Calculated properties

1. hydroxylated α-Al2O3(0001), with 15.3 bridging OH per nm², surface O atom (bonded to 2 Al, and to Si of the adsorbate; accepting an H bond from O; 0.1 Å above the adsorbate-free surface's top heavy atom) beside the adsorbed product of the step O-H* + SiH(NMe2)3 → O-SiH(NMe2)2* + HNMe2, coverage 0.73 per nm²: PBEsol ΔSCF on r2SCAN+rVV10 geometries (remark: its lab check passed, but had no case like this; the product may have lower forms) core-level O 1s binding energy (from the vacuum level of the adsorbate-free surface, calibrated to one measured line) 535.17 eV, core-level O 1s binding-energy shift (relative to the substrate's own line) 0.83 eV
2. amorphous HfO2 at zero adsorbate coverage, ligand transfer O* + NbF5 → O-NbF4* + F*, which hands F to a top Hf atom (originally bonded to 5 O), surface area of 1.19 nm² per cell: ωB97M-V//r2SCAN+rVV10 (remark: not checked against measurements; a ligand has nearly transferred in the adsorbed state; one patch of a glass that a learned potential made) adsorption energy before reaction (negative if bound) -3.61 eV
3. beta-Si3N4, complex of an oxygen interstitial and an aluminum substitutional on silicon, charge 0, spin 1/2, about C1 symmetry, nucleus: Si with 4 N at 1.70 to 1.78 Å, 2.43 Å from the atom with the most spin: DD-PBE0 on HSE06 geometries net spin on the atom (in its Voronoi cell) 0.001 electrons
4. gas-phase reaction Mo(OtBu)4 → Mo(OH)(OtBu)3 + Me2C=CH2: ωB97M-V (remark: not checked against measurements; the functionals disagree widely; a ground state's spin is unsure; the program warned about an electronic state; the products need a change of spin) activation enthalpy at 298 K (one step) 230.8 kJ/mol, Gibbs energy of activation at 298 K and 1 bar (one step) 229 kJ/mol, Gibbs energy of activation at 500 K and 1 bar (one step) 227 kJ/mol, Gibbs energy of activation at 700 K and 1 bar (one step) 226 kJ/mol, activation entropy at 298 K and 1 bar (one step) 7 J/(mol K)
5. RuCp2 adsorbed on Ru(0001), with a full layer of H in fcc hollows, molecular adsorption, coverage 0.99 nm⁻²: r2SCAN+rVV10 (remark: not checked against measurements) adsorption energy (negative if bound) -0.61 eV
6. amorphous In-Ga-Zn oxide (In:Ga:Zn = 1:3:2), In atom (neighbours O at 2.02, 2.05, 2.07 and 2.08 Å; H at 2.25 Å; nearest metal Zn at 2.88 Å; 2.25 Å from the defect) at interstitial H (charge 0; as H on metal; nearest metals In at 2.2 Å, Ga at 2.7 Å, Ga at 2.9 Å, Zn at 3.0 Å and Zn at 3.0 Å): r2SCAN meta-GGA (remark: a learned potential made the glass; this form is never the stable one in HSE06) net s spin on the atom (in its PAW sphere) -0.013 electrons, net p spin on the atom (in its PAW sphere) -0.007 electrons, net d spin on the atom (in its PAW sphere) 0.015 electrons
7. SiCl4* dissociation to SiCl3* + Cl* at the (110) surface of molybdenum: harmonic transition-state theory on RPBE//rev-vdW-DF2 (remark: the saddle is mainly another motion than the bond's breaking; further bonds break past the saddle) log10 of the backward rate constant in s⁻¹ (300 °C, per site at unit coverages) -11.1, log10 of the reaction probability per collision from the gas (300 °C) -9.4
8. wurtzite GaN with Li on 4.17% of the cation sites and Nb on 4.17% of the cation sites, stress-free, one quasi-random Ga44Li2Nb2N48 cell, single domain: DFT (PBEsol) (remark: the same calculation in r2SCAN+rVV10 missed its lab check) piezoelectric constant d33 3.4 pm/V, piezoelectric constant d31 -1.6 pm/V, piezoelectric constant d15 -3.2 pm/V, piezoelectric constant d33,f of a clamped film (along c) 2.50 pm/V